reaction Ni(CH2CHCH2)Cp(g) + Si2H6(g) → NiSi2(s) + CpH(g) + CH3CHCH2(g) + 2 H2(g) | ωB97M-V with measured sublimation enthalpies and rev-vdW-DF2's formation energy of the solid (remark: this method missed its lab check) | reaction enthalpy ΔH at T = 298 K -3.11 eV
reaction Rh(cod)Cp(g) + 26 H2O(g) → Rh(s) + 13 CO2(g) + 69/2 H2(g), cod: 1,5-cyclooctadiene | CCSD(T) with measured sublimation enthalpies | reaction enthalpy ΔH at T = 298 K 10.84 eV
the reaction 3 RhCp(CO)2(g) + 4 SiH3CH3(g) → Rh3Si4(s) + 19/5 CpH(g) + 6 CO(g) + 81/10 H2(g) | ωB97M-V with measured sublimation enthalpies and rev-vdW-DF2's formation energy of the solid (remark: this method missed its lab check) | reaction enthalpy ΔH at T = 298 K -1.00 eV
reaction Ti(CH3)2Cp2(g) + 3 Al(C2H5)3(g) → Al3Ti(s) + 12/5 CpH(g) + 9 C2H4(g) + 53/10 H2(g) | CCSD(T) with measured sublimation enthalpies and rev-vdW-DF2's formation energy of the solid | reaction enthalpy ΔH at T = 298 K 8.17 eV
reaction PtCl2(CO)2(g) + 2/3 Si3H8(g) → PtSi(s) + SiCl2(g) + 2 CO(g) + 8/3 H2(g) | CCSD(T) with measured sublimation enthalpies and rev-vdW-DF2's formation energy of the solid | reaction enthalpy ΔH at T = 298 K -1.59 eV
reaction IrCl(CO)3(g) + 1/2 Zn(C2H5)2(g) → Ir(s) + 1/2 ZnCl2(g) + 1/2 C2H4(g) + 1/2 C2H6(g) + 3 CO(g) | ωB97M(2) with measured sublimation enthalpies (remark: the same calculation in ωB97M-V missed its lab check) | reaction enthalpy ΔH at T = 298 K 1.02 eV
the reaction Ru(C6H6)(chd)(g) + 12 HCOOH(g) → Ru(s) + 24 CO(g) + 19 H2(g), chd: 1,3-cyclohexadiene | ωB97M(2) with measured sublimation enthalpies (remark: the same calculation in ωB97M-V missed its lab check) | reaction enthalpy ΔH at T = 298 K 17.70 eV
reaction Ru(chd)(CO)3(g) + 3 [AlH(CH3)2]2(g) → RuAl6(s) + chd(g) + 3 CO(g) + 6 CH3(g) + 6 CH4(g), chd: 1,3-cyclohexadiene | CCSD(T) with measured sublimation enthalpies and rev-vdW-DF2's formation energy of the solid | reaction enthalpy ΔH at T = 298 K 8.10 eV
reaction W((CH3)3CN)2(N(CH3)2)2(g) + 2 SiH3CH3(g) → WSi2(s) + 2 CH3C(CH2)CH3(g) + 2 CH3NCH2(g) + 2 HCN(g) + 7 H2(g) | ωB97M-V with measured sublimation enthalpies and rev-vdW-DF2's formation energy of the solid (remark: this method missed its lab check) | reaction enthalpy ΔH at T = 298 K 5.64 eV
reaction TiBr4(g) + 2 SiH4(g) → TiSi2(s) + 2 H2(g) + 4 HBr(g) | ωB97M-V with measured sublimation enthalpies and rev-vdW-DF2's formation energy of the solid (remark: this method missed its lab check) | reaction enthalpy ΔH at T = 298 K 1.61 eV
reaction CoCp(CO)2(g) + SiHCl3(g) + 3/2 H2(g) → CoSi(s) + CpH(g) + 2 CO(g) + 3 HCl(g) | ωB97M-V with measured sublimation enthalpies and rev-vdW-DF2's formation energy of the solid (remark: this method missed its lab check) | reaction enthalpy ΔH at T = 298 K 0.96 eV
the reaction Nb(CH3)3Cl2(g) + 19/2 SiHCl3(g) → NbSi2(s) + 3 SiCl3CH3(g) + 9/2 SiCl4(g) + 3 H2(g) + 7/2 HCl(g) | ωB97M(2) with measured sublimation enthalpies and rev-vdW-DF2's formation energy of the solid (remark: the same calculation in ωB97M-V missed its lab check) | reaction enthalpy ΔH at T = 298 K -2.50 eV